Crystal & Symmetry & Theory & Volume [Å³/atom] \\
\hline
Cs4Cu3Ag & Pmm2 & HSE06 hybrid DFT & 44 \\
TaRu$_{2}$In & P4/mmm & r2SCAN meta-GGA & 16 \\